First-principles data

Compound  Space group  Theory  Remark  Energy of mixing from HfV2C2 and HfTa2C2 in the Immm structure [meV/atom]
VTaHfC₂  C2  WC  doubtful: it includes the strain energy of another functional's geometry  34.44